First-principles data

- bare (0001)-oriented ruthenium surface, Co atom (bonded to 7 C, and to 2 Ru of the surface) of intact adsorbed CoCp(CO)2, at a coverage of 0.99/nm²: r2SCAN ΔSCF on r2SCAN+rVV10 geometries (remark: not checked against measurements; at best metastable, as a reacted form is lower; less sure for a transition metal in a compound) core-level Co 2p3/2 binding-energy shift (relative to Co bonded to 7 C in gaseous CoCp(CO)2, after adding the adsorbate-free surface's work function) -2.36 eV, initial-state part of the Co 2p3/2 shift (relative to Co bonded to 7 C in gaseous CoCp(CO)2, after adding the adsorbate-free surface's work function) 0.90 eV, final-state (screening) part of the Co 2p3/2 shift (relative to Co bonded to 7 C in gaseous CoCp(CO)2, after adding the adsorbate-free surface's work function) -3.26 eV
- pristine (100) surface of TiN, reaction Ru(chd)(CO)3 → C9H7O3Ru* + H* (by C-H scission, on the surface's metal atoms; Ru(chd)(CO)3 = tricarbonyl(1,3-cyclohexadiene)ruthenium) at a full inhibitor layer of acetylacetone (enol) (bound by Hacac → C5H7O2* + ½ H2; 3.4 per nm²), 10 Pa gas pressure, 1.78 nm² cell: transition-state theory on rev-vdW-DF2//r2SCAN+rVV10 (remark: not checked against measurements; from a constrained structure, not a true saddle; its electronic state is in doubt; the final products' energy is unknown; with estimated vibrations) lg(r_net / s⁻¹) per site, competing pathways excluded, T = 150 °C -58.0, lg(r_net / s⁻¹) per site, competing pathways excluded, T = 250 °C -47.3, lg(r_net / s⁻¹) per site, competing pathways excluded, T = 350 °C -39.9
- molybdenum–ruthenium neutral-atom pair in isolation, lowest-energy electronic solution found, vs. two non-interacting atoms: scalar-relativistic CCSD(T) (remark: not checked against measurements) interaction energy at a separation of 1 Å 179.8 eV, interaction energy at a separation of 1.2 Å 62.06 eV, interaction energy at a separation of 1.3 Å 34.97 eV
- the reactant complex of the gas-phase reaction HfI4 + SiH(OSiH3)3 → HfHI3 + SiI(OSiH3)3, singlet; second reactant: a molecular model of a hydride; surface modeled: silica: ωB97M-V//ωB97X-D3(BJ) (remark: not checked against measurements) enthalpy relative to the separated reactants at 298 K -42.5 kJ mol⁻¹
- amorphous SiO2 with 4.1 OH per nm², band of the O-H stretch of hydrogen-bonded OH bonded to Si (one mode per cell) at the reacting site after the step O-H* + O-HfCl3* → (O)2HfCl2* + HCl (earlier: HfCl4 binds at O-H and loses Cl as HCl), 1.5 nm² cell: GGA-PBEsol (remark: not checked against measurements; one small patch, and a learned potential made the glass; the product may have lower forms) out-of-plane IR intensity per cell 1.6 km/mol
- YAG (Y3Al5O12) in Ia-3d, Mg on Al's site, on the 16a site with 6 O neighbours at a mean 1.92 Å: r²SCAN dNN(Mg–O) at q = 0 1.99 angstrom, displacement of Mg from the lattice site in charge state 0 0.09 angstrom
- Ni(dmap)2 adsorbed on Ni/Si-terminated NiSi(111) precovered with 2.6 Si per nm², 1.54 nm² cell, dmap: 1-dimethylamino-2-propoxide: r2SCAN+rVV10//rev-vdW-DF2 (remark: the same calculation in rev-vdW-DF2 missed its lab check on clean surfaces; an adsorbed state may be short-lived; it binds differently on the clean surface) change in adsorbate binding energy from the clean surface (positive = weakened, negative = strengthened) 0.96 eV
- NiAl (nickel monoaluminide) in No. 221, Ni vacancy (V_Ni): r²SCAN point-defect relaxation volume from a 216-site supercell calculation -3.0 Å3, shortest vacancy–Al distance 2.42 angstrom
- β-Si3N4(0001) with 6.0 OH and 6.0 NH per nm², reaction Ru(tmm)(CO)3 → Ru(tmm)(CO)2* + CO (Ru(tmm)(CO)3 = tricarbonyl(trimethylenemethane)ruthenium) at a full inhibitor layer of bis(dimethylamino)dimethylsilane (bound by SiMe2(NMe2)2 + H* → SiC4H12N* + C2H7N; 2.0 per nm²), less one molecule per cell,, 1.50 nm² cell: ωB97M-V//r2SCAN+rVV10 (remark: not checked against measurements; the reference layer relaxed to a lower form; the slab has a lower form) energy of the transition state with respect to the separated reactants 0.80 eV, reaction barrier from the adsorbed state 1.56 eV, change in transition-state energy on inhibition, inhibited minus uninhibited, most favourable site on each surface -0.24 eV, final-state energy with products adsorbed, relative to reactants at infinite separation 0.40 eV, reaction energy between isolated reactants and isolated products 0.41 eV
- clean (100)-oriented tungsten surface, one impact of a neutral 15 eV He atom, incident along the normal, on a line that passes 1.21 Å from W at the top and 1.58 Å from W at the top, slab at 0 K, at the moment of the greatest force on the projectile: r2SCAN molecular dynamics (remark: one trajectory, not a mean) force acting on the projectile 28.5 eV/Å, projectile distance to the closest tungsten atom 1.24 angstrom, instantaneous penetration depth of the projectile from the topmost host atom (negative above it) 0.85 angstrom, kinetic energy carried by the projectile 0.96 eV
- amorphous InGaZnO4 (cooled at 270 K/ps), O atom (bonded to 2 In, 1 Ga and 1 Zn; to 1 In, 1 Ga and 1 Zn without the defect; 2.70 Å from the defect) at interstitial H (charge -1; as H on metal; nearest metals In at 1.8 Å, In at 1.9 Å, In at 2.6 Å, Zn at 3.2 Å and In at 3.6 Å): r²SCAN (remark: not checked against measurements; a learned potential made the glass; usually not the lowest form at this charge; without the cell's charged background, about 0.2 eV higher per unit of positive charge; with the core hole its sign may differ) O 1s binding energy shift in the initial-state approximation, relative to the O mean in the pristine film 0.04 eV, O 1s binding energy shift without final-state effects, relative to the same atom in the absence of the defect 0.11 eV
- silicon-I, N in an interstitial position (N_i), BTE-RTA, T = 300 K, q = +1, n_def = 1e20 cm⁻³, carrier-phonon scattering not included: HSE06 (partly with r2SCAN force constants) + T-matrix and Boltzmann transport (remark: the same calculation in r2SCAN missed its lab check on dopants that give free carriers; from a small supercell, whose images affect the defect strongly) ν at 50% cumulative κL 1.5 THz, phonon mean-free-path threshold below which 50% of heat conduction occurs 1400 nm
- wurtzite GaN with 8.33% Y on the cation sublattice, fully relaxed, single Ga44Y4N48 SQS: GGA-PBEsol (remark: the same calculation in HSE06 missed its lab check) theoretical VBM–CBM gap (counting any defect levels) 1.90 eV
- elementary step CHCHCHCCHCO* + * → CCHCHCCHCO* + H* on Ir(111): rev-vdW-DF2 (remark: this method missed its lab check) activation barrier relative to the adsorbed reactant 0.53 eV
- H segregated at the Σ9 (221)[1-10] symmetric tilt grain boundary in fcc Cu, most energetically favourable interstice, solute density of one atom per 0.77 nm²: r²SCAN (remark: this method missed its lab check) energy change on moving the solute from an interstitial site in bulk Cu to the segregation site -0.20 eV
- (0001) face of GaN with three quarters of its outermost gallium atoms bound to OH and the remainder to H2O, surface O atom (bonded to 2 H and Ga; donating 2 H bonds to O; level with the surface's top heavy atom; one of 3 alike): PBEsol ΔSCF on r2SCAN+rVV10 geometries (remark: its lab check passed, but had no case like this; the slab has an unscreened polarization field; the surface is metastable, as it has a lower form) O 1s BE (vs. E_vac, one-point calibration to experiment) 538.10 eV
- unsupported (001) nanosheet of 7 cation layers taken from the Pbcn polymorph of TiO2 (isostructural with α-PbO2), 4.5 x 5.5 x 4.9 Å reference cell for hkl, uncovered surfaces: PBEsol on r2SCAN+rVV10 geometries (remark: not checked against measurements; these methods wrongly put other TiO2 phases below rutile) energy with the rutile-structured bulk (P42/mnm) taken as zero 246.2 meV per cation, energy of the parent bulk crystal relative to bulk rutile (P42/mnm) -23.0 meV per cation
- bare m-HfO2(001) surface, ordered monolayer of the phosphonic acid C10H6F17O3P (R-PO(OH)2 → RPO3H* + H*, R = 1H,1H,2H,2H-perfluorodecyl, H* on a surface anion): rev-vdW-DF2 (remark: this kind of calculation missed its lab check; at one density or more, includes a rearrangement of the surface; at one density or more, protons moved, so the layer isn't quite the equation's product; at one density or more, the reference surface relaxed to a lower form) optimal packing density among 1.9, 2.53 and 3.79 (lowest energy per molecule) 1.90 molecules/nm²
- atomic F adsorbed on fluorinated bixbyite In2O3(111), with 3.4 bridging F per nm², surface coverage 0.56 /nm²: r2SCAN+rVV10 (remark: a self-trapped state could be lower; the gap nearly closes, so it's sensitive to the cell and method) surface preparation energy (distortion to the adsorption geometry) 1.32 eV, interaction energy between the distorted adsorbate and distorted surface -3.61 eV, nonlocal vdW term of the adsorption energy -0.10 eV, adsorption ΔZPE 0.04 eV, largest harmonic wavenumber of the adsorbed species 264 cm^-1
- HCl_ads + O_ads -> OH_ads + Cl_ads on RhAl(110) (mixed Al/Rh-terminated): harmonic transition-state theory on optB88-vdW//rev-vdW-DF2 (remark: the same calculation in rev-vdW-DF2 missed its lab check on barriers; no saddle, as the path falls straight to the products) log10 k_fwd (s⁻¹ per site, unit coverages) at 200 °C 12.3, log10 k_fwd (s⁻¹ per site, unit coverages) at 300 °C 12.2, log10 k_fwd (s⁻¹ per site, unit coverages) at 400 °C 12.0, lg(k_rev/s⁻¹) at 300 °C, site-normalised, unit coverages 5.2
- amorphous In-Ga-Zn oxide (In:Ga:Zn = 4:1:1), In atom (bonded to 5 O; to 6 O without the defect; 2.82 Å from the defect) at interstitial H (charge +1; as a hydroxyl; nearest metals In at 2.6 Å, Zn at 2.6 Å, In at 2.7 Å, In at 2.8 Å and Ga at 3.2 Å): HSE06 on r2SCAN geometries (remark: such values missed their lab check, which had only other elements; a learned potential made the glass) ¹¹⁵In NMR quadrupolar coupling parameter C_Q 233 MHz
- a shorted capacitor of wurtzite AlN (0001) between V-ended VN(111) electrodes, 8 cation planes thick, rock-salt VN strained to fit the film, abrupt single-domain model, planes counted from the interface that the polarization points away from: r2SCAN+rVV10 (remark: not checked against measurements; the electrode is strained by up to 5.6%; an electrode reconstructed) mean Bader charge per cation in cation plane 7 2.40 e, mean Bader charge per cation in cation plane 8 1.95 e
- the coincidence interface of Cu(111) with Si-terminated 3C-SiC(111), matched at 13:9 surface cells, rotated by 13.9°, SiC strained by -1.4% and -1.4%: r²SCAN (remark: not checked against measurements; an idealized interface) work of separation on the Cu side of the interface, with the Cu interfacial layer left behind 2.95 J m-2
- the reaction CHCHCHC* → CHCHCH* + C* on Si-terminated tetragonal MoSi2(112): r2SCAN+rVV10//rev-vdW-DF2 (remark: not checked against measurements; the surface itself rearranges) surface reaction energy ΔE, each adsorbate in its own cell 1.16 eV
- TiAl (titanium aluminide) in No. 123, O diffusing interstitially, approximately isotropic, value for the fastest direction: r2SCAN + harmonic transition-state theory (remark: not checked against measurements; run without spin, though r2SCAN would give the crystal moments; a lower path may have been missed; reaching this path from the most stable site may cost more) log10 of the diffusion coefficient in m²/s at 100 °C -23.9, log10 of the diffusion coefficient in m²/s at 400 °C -15.9, log10 of the diffusion coefficient in m²/s at 800 °C -12.1, activation energy for diffusion from the Arrhenius slope at 400 °C 1.35 eV, base-10 logarithm of the Arrhenius prefactor for diffusion in m²/s at 400 °C -5.8
- gaseous Sb2Cl10 (SMILES [Cl][Sb-]1([Cl])([Cl])([Cl])[Cl+][Sb-]([Cl])([Cl])([Cl])([Cl])[Cl+]1), from the crystal with space group P21/c, 4 formula units per primitive cell: rev-vdW-DF2 dipole moment 0.00 D, lowest harmonic frequency 49 cm^-1, mean distance between bonded antimony and chlorine atoms 2.438 angstrom
- substitutional Zn on the Al site at the 180° domain wall lying in the (21-30) plane of wurtzite AlN, IDB* domain wall, kink-to-kink distance 2½ cells, step carried by the kinks already present, charge state q = -1, planar defect density of 1 per 82 Å² of wall: PBEsol on r2SCAN+rVV10 geometries (remark: not checked against measurements; uncorrected for its images' field, which can attract the wall) binding energy between defect and domain wall, Eb > 0 for attraction 0.043 eV, absolute energy difference between the two domains 0.000 eV
- atomic F adsorbed on hydroxylated monoclinic ZrO2(-111), with 2.3 terminal OH, 2.3 bridging OH and 2.3 H2O per nm², coverage 0.75 per nm²: RPBE-D3//r2SCAN+rVV10 (remark: not checked against measurements) binding energy to the surface (negative if bound) -2.52 eV, adsorption energy E_ads, with ½ E(F2) as the adsorbate reference -1.54 eV
- gaseous RhH2(SiHCl2)(CO)3: ωB97X-D3(BJ) dipole moment 4.08 D
- Mo (110), bare, reaction MoCl5 → MoCl4* + Cl* at a full inhibitor layer of phenol (bound by phenol → C6H5O* + ½ H2; 2.6 per nm²), 10 Pa gas pressure, 1.54 nm² cell: transition-state theory on optB88-vdW//r2SCAN+rVV10 (remark: not checked against measurements; each molecule is taken to wait as the bound ion; the adsorbed precursor is ionized, so this holds only at about one per cell; with estimated vibrations) Arrhenius activation energy referenced to the adsorbed state at 400 °C 0.78 eV, log10(k/s⁻¹) from the adsorbed state at 400 °C 6.2, log10 of the forward rate per site in s⁻¹ at 400 °C, ignoring the reverse reaction 3.0
- amorphous indium-zinc oxide (1:3 In:Zn), O atom (bonded to 3 In and 2 Zn; to 3 In and 1 Zn without the defect; 3.35 Å from the defect) at an O vacancy (charge 0; the missing O was bonded to 2 In and 2 Zn; nearest metals In at 1.7 Å, Zn at 2.3 Å, In at 2.5 Å, Zn at 2.6 Å and Zn at 3.1 Å): HSE06 on r2SCAN geometries (remark: such values missed their lab check; a learned potential made the glass; it may ionize in a larger cell; includes a lasting rearrangement of the glass) C_Q (e²qQ/h) of ¹⁷O 4.88 MHz
- Si dangling bond (backed by two Si and one Ge) with N in place of the Si near the interface of HfO2/SiO2 on Si0.75Ge0.25(001) strained to Si, Si0.75Ge0.25 side, 0.5 Å from interface 1, i.e. the upper (001) face of Si0.75Ge0.25 meeting SiO2: HISS (remark: one site in one model; shallow levels aren't counted) charge state with the lowest formation energy at every Fermi level in the Si0.75Ge0.25 gap 0.00 e